First-principles data

[DFT-r2SCAN] Al₃PdRh₂Zr₃(101̄0) surface (P6̄2m), film thickness 12.3 Å: work function φ = 3.88 eV
[DFT-r2SCAN] Al₃Ga₃N₇Sc (Cm), neutral H interstitial (Hᵢ), pure-element reservoirs, 42-atom supercell: defect formation enthalpy ΔHf = 2.51 eV
[DFT-PBEsol] ordered Mg₀.₅Hg₀.₅Se (P1), substitutional Sb impurity at the Hg site (Sb_Hg) (site 1 of 2), 1 out of 8: substitutional energy = 1.05 eV
[r²SCAN+D3(BJ)] 2H-stannic sulfide, substitutional Be impurity at the Sn site (Be_Sn), 1 out of 9 (remark: doubtful: the moment doesn't fit the electron count, so bands are partly filled on this k-mesh): net μ_spin per cell = 1.479 μ_B, maximum local spin moment = 0.185 μ_B
[DFT (LDA)] C₃Nb₄TaV (P3m1): N(E) within ~0.4 eV of EF = 0.536 states/eV per atom
[DFT-r2SCAN] Fe₄Si₂Zr(001) surface (P4₂/mnm), film thickness 9.2 Å: N(E) within ~0.2 eV of EF = 0.590 states/eV per atom, spin polarisation near the Fermi level = -33.68 %, maximum local spin moment = 2.894 μ_B
[DFT-PBEsol] Cu₂NiSr (R3̄m): heat of formation = -0.03 eV per atom
[DFT-r2SCAN] Ag₃PdSb₄Sr₂ (P4̄m2), neutral Ag-on-Sb antisite (Ag_Sb) (site 3 of 3), 40-atom simulation cell: N(E) within ~0.4 eV of EF = 0.347 states/eV per atom